Simulation summary

With transition-state theory on HSE06-D3(BJ)//r²SCAN+rVV10, we obtain for the reaction O-HfCl3* + NH3 → O-HfCl2(NH2)* + HCl (co-reactant's ligand exchange; following O-H* + HfCl4 → O-HfCl3* + HCl; the grafted Hf is bonded to one O and one OH of the surface) on α-cristobalite SiO2(101) with 4.9 Q3 silanols (single Si-OH) per nm² (1.63 nm² cell) (remark: r2SCAN+rVV10 missed its lab check on barriers; the products lie above the transition state; the saddle may be that of another motion) a log10(rate/s⁻¹) per free site from the gas at 1 Torr, 300 °C of -1.6, a log10(rate/s⁻¹) per free site from the gas at 1 Torr, 400 °C of -0.8, a log10[k(100 °C)/s⁻¹], starting from the adsorbed state of -8.5, a log10[k(200 °C)/s⁻¹], starting from the adsorbed state of -3.7, a log10[k(300 °C)/s⁻¹], starting from the adsorbed state of -0.5 and a log10[k(400 °C)/s⁻¹], starting from the adsorbed state of 1.8.

Calculations on the reaction Si-H* + SiH4 → Si-SiH3* + H2 (ligand exchange on a hydrogen-ended surface) on Si(100)-2×1 slab with the dangling bond of every dimer atom saturated by one H (1.18 nm² cell) with transition-state theory on RPBE//r²SCAN+rVV10 (remark: not checked against measurements) yield a log10(r/s⁻¹) per free site from the gas at 1 Torr and 100 °C of -33.0, a log10(r/s⁻¹) per free site from the gas at 1 Torr and 200 °C of -25.3, a log10(r/s⁻¹) per free site from the gas at 1 Torr and 300 °C of -20.3 and a log10(r/s⁻¹) per free site from the gas at 1 Torr and 400 °C of -16.7.

Calculations on the reaction SiHCl3(g) → SiHCl2* + Cl* (dissociative adsorption) at neighbouring atoms of two dimers in one row (bare Ge and bare Ge) on 2×1-reconstructed Si(001), otherwise H-terminated (2.36 nm² cell) with transition-state theory on HSE06-D3(BJ)//r²SCAN+rVV10 (remark: r2SCAN+rVV10 missed its lab check on barriers) yield a log10(rate/s⁻¹) per free site from the gas at 1 Torr, 400 °C of 2.9, a log10(rate/s⁻¹) per free site from the gas at 1 Torr, 600 °C of 2.6, a log10(rate/s⁻¹) per free site from the gas at 1 Torr, 800 °C of 2.4, a log10(rate/s⁻¹) per free site from the gas at 1 Torr, 1000 °C of 2.4, a log10[k(400 °C)/s⁻¹], starting from the adsorbed state of 9.9 and a log10[k(600 °C)/s⁻¹], starting from the adsorbed state of 10.3.

With transition-state theory on ωB97M-V//r²SCAN+rVV10 with a CCSD(T) cluster correction, we obtain for the reaction N-AlMeCl* + NH3 → N-AlCl(NH2)* + CH4 (co-reactant's ligand exchange; following N-H* + AlMe2Cl → N-AlMeCl* + CH4; the grafted Al is bonded to one N and two NH2 of the surface) on (0001) surface of β-Si3N4 covered by 6.0 NH2 and 6.0 NH per nm² (1.50 nm² cell) (remark: r2SCAN+rVV10 missed its lab check on barriers) a log10(rate/s⁻¹) per free site from the gas at 1 Torr, 100 °C of -12.6, a log10(rate/s⁻¹) per free site from the gas at 1 Torr, 200 °C of -9.2, a log10(rate/s⁻¹) per free site from the gas at 1 Torr, 300 °C of -7.0, a log10(rate/s⁻¹) per free site from the gas at 1 Torr, 400 °C of -5.4, a log10[k(100 °C)/s⁻¹], starting from the adsorbed state of -7.6 and a log10[k(200 °C)/s⁻¹], starting from the adsorbed state of -3.3.

With transition-state theory on HSE06-D3(BJ)//r²SCAN+rVV10, we obtain for the reaction Si2H6(g) + H* → Si2H5* + H2(g) (exchange with a surface group; the molecule's Si atom gives one of its own H atoms to the leaving group, and takes the surface's) at a surface Ge atom on H-covered Ge(111) (1.25 nm² cell) (remark: not checked against measurements) a log10(rate/s⁻¹) per free site from the gas at 1 Torr, 300 °C of -11.7, a log10(rate/s⁻¹) per free site from the gas at 1 Torr, 400 °C of -9.3, a log10(rate/s⁻¹) per free site from the gas at 1 Torr, 500 °C of -7.5, a log10[k(300 °C)/s⁻¹], starting from the adsorbed state of -4.7, a log10[k(400 °C)/s⁻¹], starting from the adsorbed state of -2.0 and a log10[k(500 °C)/s⁻¹], starting from the adsorbed state of 0.0.

With transition-state theory on RPBE//r²SCAN+rVV10, we obtain for the reaction C3H8(g) → CH(CH3)2* + H* (dissociative adsorption) at two neighbouring top atoms (bare C and bare C) on otherwise H-covered 4H-SiC(000-1) (0.98 nm² cell) (remark: r2SCAN+rVV10 missed its lab check on barriers; a lower path may exist; a spin crossing wasn't calculated) a log10(rate/s⁻¹) per free site from the gas at 1 Torr, 1100 °C of 0.1, a log10(rate/s⁻¹) per free site from the gas at 1 Torr, 1350 °C of 0.6 and a log10(rate/s⁻¹) per free site from the gas at 1 Torr, 1600 °C of 1.0.

With transition-state theory on RPBE//r²SCAN+rVV10, we obtain for the ligand transfer F* + SiHCl(CH3)2 → Cl* + SiHF(CH3)2, which hands Cl to a top Hf atom (originally bonded to 6 F) on HfF4 (amorphous) (1.39 nm² cell) (remark: r2SCAN+rVV10 missed its lab check on barriers; one site of one small amorphous model) a log10(rate/s⁻¹) per free site, from the gas at 1 Torr and 150 °C of -9.7, a log10(rate/s⁻¹) per free site, from the gas at 1 Torr and 250 °C of -7.9 and a log10(rate/s⁻¹) per free site, from the gas at 1 Torr and 350 °C of -6.5.

Calculations on the ligand transfer F* + SiCl4 → Cl* + SiFCl3, which hands Cl to a top Al atom (originally bonded to 2 O and 2 F) on amorphous Al2O3 with 7.2 F/nm² (1.11 nm² cell) with transition-state theory on r²SCAN+rVV10 (remark: this method missed its lab check on barriers; one patch of a glass that a learned potential made; the surface is metastable, as it has a lower form) yield a log10(rate/s⁻¹) per free site, from the gas at 1 Torr and 150 °C of -1.4, a log10(rate/s⁻¹) per free site, from the gas at 1 Torr and 250 °C of -0.9, a log10(rate/s⁻¹) per free site, from the gas at 1 Torr and 350 °C of -0.6, a log10 of the kinetic constant in s⁻¹ for the adsorbed molecule passing over the barrier at 150 °C of 3.9, a log10 of the kinetic constant in s⁻¹ for the adsorbed molecule passing over the barrier at 250 °C of 5.4 and a log10 of the kinetic constant in s⁻¹ for the adsorbed molecule passing over the barrier at 350 °C of 6.4.

Calculations on the etch step *In + *PH2 + HCl(g) → *In-Cl + PH3(g) (HCl turning PH2 into PH3; once the site has reacted with 2 HCl) on InP (110) surface, no adsorbates (1.47 nm² cell) with transition-state theory on RPBE//r²SCAN+rVV10 (remark: not checked against measurements; a higher saddle may lie on the way; the barrier may be largely the molecule's release from another site; the reference surface relaxed to a lower form) yield a log10(rate/s⁻¹) per free site, from the gas at 1 Torr and 25 °C of -5.7, a log10(rate/s⁻¹) per free site, from the gas at 1 Torr and 250 °C of -2.4 and a log10(rate/s⁻¹) per free site, from the gas at 1 Torr and 600 °C of -0.6.

Calculations on the reaction Si2H6(g) → Si2H5* + H* (dissociative adsorption; Si2H5 goes to the Sn atom and H to the Ge atom) at neighbouring atoms of two dimers in one row (bare Ge and bare Sn) on unpassivated, adsorbate-free Ge(001) surface, 2×1 (2.56 nm² cell) with transition-state theory on HSE06-D3(BJ)//r²SCAN+rVV10 (remark: r2SCAN+rVV10 missed its lab check on barriers) yield a log10(rate/s⁻¹) per free site from the gas at 1 Torr, 300 °C of 0.3, a log10(rate/s⁻¹) per free site from the gas at 1 Torr, 400 °C of 0.5, a log10(rate/s⁻¹) per free site from the gas at 1 Torr, 500 °C of 0.6, a log10[k(300 °C)/s⁻¹], starting from the adsorbed state of 5.0, a log10[k(400 °C)/s⁻¹], starting from the adsorbed state of 6.1 and a log10[k(500 °C)/s⁻¹], starting from the adsorbed state of 6.8.

Calculations on the reaction SiCl2(g) + Cl* → SiCl3* (insertion in a surface bond) at a surface Si atom on Cl-covered Si0.75Ge0.25(001)-2×1, strained to the lattice of Si (−1.0%) (2.36 nm² cell) with transition-state theory on HSE06-D3(BJ)//r²SCAN+rVV10 (remark: not checked against measurements; one random arrangement of the alloy) yield a log10(rate/s⁻¹) per free site from the gas at 1 Torr, 400 °C of 1.0, a log10(rate/s⁻¹) per free site from the gas at 1 Torr, 600 °C of 1.1, a log10(rate/s⁻¹) per free site from the gas at 1 Torr, 800 °C of 1.2, a log10(rate/s⁻¹) per free site from the gas at 1 Torr, 1000 °C of 1.3, a log10[k(400 °C)/s⁻¹], starting from the adsorbed state of 9.3 and a log10[k(600 °C)/s⁻¹], starting from the adsorbed state of 9.8.

With transition-state theory on ωB97M-V//r²SCAN+rVV10, we obtain for the reaction In(CH3)3(g) + H* → In(CH3)2* + CH4(g) (exchange with a surface group; the molecule's C atom bonds to the surface group's H atom, and the rest of the molecule stays on the surface) at a surface N atom on GaN(000-1) surface with hydrogen adatoms (H on three top atoms in four, 1.05 nm² cell) (remark: not checked against measurements) a log10(rate/s⁻¹) per free site from the gas at 1 Torr, 700 °C of 1.8, a log10(rate/s⁻¹) per free site from the gas at 1 Torr, 900 °C of 1.6, a log10(rate/s⁻¹) per free site from the gas at 1 Torr, 1100 °C of 1.5, a log10[k(700 °C)/s⁻¹], starting from the adsorbed state of 6.3, a log10[k(900 °C)/s⁻¹], starting from the adsorbed state of 7.6 and a log10[k(1100 °C)/s⁻¹], starting from the adsorbed state of 8.6.

Calculations on the ligand transfer F* + SiCl4 → Cl* + SiFCl3, which hands Cl to a top Hf atom (originally bonded to 5 F and 3 O; already with 1 Cl in place of as many F) on fluorinated monoclinic HfO2(-111), with 18.3 F per nm² (1.31 nm² cell) with transition-state theory on r²SCAN+rVV10 (remark: this method missed its lab check on barriers; a higher saddle may lie on the way; the products lie above the transition state; the starting surface has a lower form; the surface is metastable, as it has a lower form) yield a log10(rate/s⁻¹) per free site, from the gas at 1 Torr and 150 °C of -9.9, a log10(rate/s⁻¹) per free site, from the gas at 1 Torr and 250 °C of -8.0, a log10(rate/s⁻¹) per free site, from the gas at 1 Torr and 350 °C of -6.6, a log10 of the kinetic constant in s⁻¹ for the adsorbed molecule passing over the barrier at 150 °C of -3.8, a log10 of the kinetic constant in s⁻¹ for the adsorbed molecule passing over the barrier at 250 °C of -1.0 and a log10 of the kinetic constant in s⁻¹ for the adsorbed molecule passing over the barrier at 350 °C of 0.9.